Nb2PdTa in P4mm, #99 by r2SCAN meta-GGA => Ta 5d partial density of states at the Fermi level per eV per Ta atom 1.05, Nb 4d partial density of states at the Fermi level per eV per Nb atom 0.99, Pd 4d partial density of states at the Fermi level per eV per Pd atom 0.43
PrSe3Yb in Cmcm, #63 by r2SCAN+rVV10 => shortest Yb–Se distance 2.73 Å, shortest Pr–Se distance 2.94 Å
Ni2PtSe4 in P-1, #2 by r2SCAN meta-GGA => interband contribution to ε_2 at 3 eV 8.7, interband contribution to ε_2 at 5 eV 6.4
BaCuPaS4 in P2_1/m, #11 by r2SCAN shifted to the HSE06 gap => n (E ∥ b, λ = 589 nm) 2.98, refractive index at 42° from [001] at a wavelength of 589 nm 3.15, RI at 589 nm (vibration direction 23° from a) 3.53